compound  symmetry  case  method  remark  result
gamma-AlTi  P4/mmm  In-for-Al substitution (InAl), 1-in-16 replacement  LDA  -  density of states within about 0.4 eV of the Fermi energy 0.873 states/eV per atom
ZrNi5  F-43m  neutral Zr-on-Ni antisite (16-fold site), 24-atom cell  r2SCAN  -  density of states within about 0.4 eV of the Fermi energy 0.767 states/eV per atom
tetragonal IrLaSi₃  I4mm  -  rSCAN  -  density of states within about 0.4 eV of the Fermi energy 0.297 states/eV per atom
cubic Ni₃Si  Pm3̄m  neutral interstitial H atom (Hᵢ), cell size N_atoms = 32  TPSS  -  density of states within about 0.4 eV of the Fermi energy 0.483 states/eV per atom
monoclinic In₂Mg  C2/m  -  LDA  -  density of states within about 0.4 eV of the Fermi energy 0.395 states/eV per atom
monoclinic C₅GePbSi₅  Cm  -  PBEsol  -  density of states within about 0.4 eV of the Fermi energy 0.089 states/eV per atom; alloy formation enthalpy from the Cm parent compounds PbSi₅Ge₆ and PbSi₅C₆ 262.7 meV/atom
Si3CGe2  P3m1  N substituting for C, under +2.25% of biaxial strain in the (0001) plane (on the ordered crystal's own axes), 1 in 4  PBEsol  -  density of states within about 0.4 eV of the Fermi energy 0.132 states/eV per atom
trigonal ordered NbWS₂.₅Se₁.₅  P3m1  As-for-S substitution (AsS) (site 1 of 5), 1-in-15 replacement  GFN1-xTB (tight binding)  -  density of states within about 0.4 eV of the Fermi energy 0.637 states/eV per atom
orthorhombic Ge₆NbTa₂  C222  -  LDA  -  density of states within about 0.4 eV of the Fermi energy 0.349 states/eV per atom
theta-Al₂Cu  -  Ag-for-Cu substitution (AgCu), 1-in-8 replacement  AM05  -  density of states within about 0.4 eV of the Fermi energy 0.344 states/eV per atom
CuSnO2  P4mm  Sb substituting for Cu, 1 in 8  optB88-vdW  -  density of states within about 0.4 eV of the Fermi energy 0.228 states/eV per atom
trigonal CGeSi₆  P3m1  Sb-for-Ge substitution (SbGe), 1-in-4 replacement  PBE  -  density of states within about 0.4 eV of the Fermi energy 0.118 states/eV per atom
C49 Si₂Ti  -  Ge-for-Si substitution (GeSi) (12-fold site), 25% Ge doping  PBE  -  density of states within about 0.4 eV of the Fermi energy 0.294 states/eV per atom
trigonal ordered ZrS₁.₅Se₀.₅  P3m1  neutral vacancy on the S sublattice (VS) (site 1 of 3), cell size N_atoms = 24  GFN1-xTB (tight binding)  doubtful: it relaxed to a cell whose proportions differ from the given one's by over 8%  density of states within about 0.4 eV of the Fermi energy 0.609 states/eV per atom
L10 NiFe  P4/mmm  neutral O interstitial, 32-atom cell  PBEsol  -  density of states within about 0.4 eV of the Fermi energy 0.845 states/eV per atom; spin polarization near EF -26.69 %; maximum spin magnetic moment on a single atom 2.573 Bohr magnetons
SiC  P63/mmc  neutral Si vacancy, 36-atom cell  PBE  doubtful  density of states within about 0.4 eV of the Fermi energy 0.250 states/eV per atom
orthorhombic As₂NiTe₂Zn  Pmn2₁  -  PBEsol  -  density of states within about 0.4 eV of the Fermi energy 0.262 states/eV per atom
ordered NbS₀.₅Te₁.₅  -  atomically thin sheet  PBEsol  -  density of states within about 0.4 eV of the Fermi energy 0.701 states/eV per atom
cubic Al₁₂Mg₁₆Sc  I4̄3m  Ag-for-Mg substitution (AgMg) (16-fold site), 1-in-16 replacement  LDA  -  density of states within about 0.4 eV of the Fermi energy 0.361 states/eV per atom
trigonal HfNbS₄  P3̄m1  Ta-for-Nb substitution (TaNb), 1-in-4 replacement  PBE  -  density of states within about 0.4 eV of the Fermi energy 0.334 states/eV per atom
Zr2CN  R-3m  -  r2SCAN  -  density of states within about 0.4 eV of the Fermi energy 0.233 states/eV per atom
hexagonal ordered W₀.₅Mo₀.₅N  P6₃/mmc  Sb-for-W substitution (SbW), 1-in-8 replacement  r2SCAN  -  density of states within about 0.4 eV of the Fermi energy 0.391 states/eV per atom
monoclinic CGeSi₃Sn  Cm  -  RPBE  doubtful  density of states within about 0.4 eV of the Fermi energy 0.152 states/eV per atom
trigonal CrP₂W  P3m1  -  r2SCAN  -  density of states within about 0.4 eV of the Fermi energy 0.509 states/eV per atom